DFT results

| Compound | Space group | System | Theory | Remark | Result |
|---|---|---|---|---|---|
| an N dangling bond (backed by three Ga) near the interface of Al2SiO5 on GaN(0001) | - | 1.2 Å into the GaN from interface 2, the N face, (000-1), of GaN against Al2SiO5, Fermi level at the VBM of GaN, against H2 molecules | r2SCAN meta-GGA | one site in one model; not checked against measurements | formation energy in charge state +1, referenced to the H-passivated site 2.16 eV; formation energy in charge state 0, referenced to the H-passivated site 2.46 eV; formation energy in charge state -1, referenced to the H-passivated site 3.59 eV |
| nickel monosilicide (NiSi) | Pnma, no. 62 | Al in solid solution, rich conditions defined by equilibrium with the elemental solids or by vacancy formation energies falling to zero, other intermetallic or compound phases disregarded | RPBE on r2SCAN geometries | the same calculation in r2SCAN missed its lab check; this route is in doubt | activation energy for Si-vacancy-mediated diffusion at equilibrium under Ni-rich conditions, referenced to the most stable site 1.95 eV; equilibrium activation energy Q for diffusion via Si vacancies in the Si-rich limit, measured from its lowest-energy site 2.88 eV |
| fcc silver | - | Co at a substitutional site (Co_{Ag}) | r2SCAN meta-GGA | - | site-projected magnetic moment at the solute, μ_solute 2.0 μB; ΔM_tot (defective minus pristine cell) 2.0 μB |
| aqueous cleavage of the Si-Si bond of SiH2-SiH2 in the ring SiH2(SiH2)3 (a cluster model of amorphous silicon) by water | - | +3 explicit H2O, pure H2O, direct, no adduct | r2SCAN-D4/SMD//B3LYP-D4 | this method missed its lab check | G_rel of the reactant complex (RC) at 25 °C, with the infinitely separated reactants set to zero 23.0 kJ mol⁻¹; Gibbs energy change ΔG at 25 °C on going from the separate reactants to the first transition state (in which Si–O forms, Si–Si breaks and H is transferred) 89.1 kJ mol⁻¹; intermediate free energy referenced to the free reactants (bond broken, entering group bonded to the centre, 25 °C) 51.4 kJ mol⁻¹; G_rel of the 2nd TS (2 H transfers, T = 25 °C, zero at isolated reactants) 46.9 kJ mol⁻¹; ΔGPC relative to isolated reactants (T = 25 °C) -89.6 kJ mol⁻¹ |